First-principles data

compound & space group & case & theory & result \\
\hline
Cu3In2AlO6 & C2/m & - & DFT (PBE) & elastic-constant Debye temperature TD 399.0 K \\
SnPb2SiGe4 & Amm2 & neutral Sn-on-Pb antisite, 32-atom cell & r2SCAN meta-GGA & average DOS within approximately ±0.4 eV of the Fermi level 0.120 states/eV per atom \\
Na9Sb2P & No. 12 & - & DFT (PBEsol) & a 8.940 Å; b 15.57 Å; lattice parameter c 5.155 Å \\
VP & - & (10-10) film, about 8 Å thick & DFT-LDA & work function Φ 5.02 eV \\
LaYO3 & P3m1 & Pb substituting for Y, 1 in 6 & DFT (PBEsol) & a 3.798 Å; lattice parameter c 5.913 Å; ⟨d⟩ from the doped site to its 4 NNs 2.281 Å; ΔV_atom/V_atom 0.998 % \\
Ti4GaAl3 & No. 65 & neutral Al vacancy (next to 2 Al, 2 Ga and 8 Ti), supercell of 32 atoms & DFT (PBEsol) & average DOS within approximately ±0.4 eV of the Fermi level 0.888 states/eV per atom \\
tetrataenite (NiFe) & - & (1 0 1) face, 6.1-Å-thick slab & PET-OMat-S (machine-learned potential) & surface energy 2.16 J/m2 \\
Ge2PbC3 & No. 156 & B-on-Ge substitution (site 2 of 2), site fraction 1/8 & r2SCAN meta-GGA & substitution energy E_sub 0.28 eV \\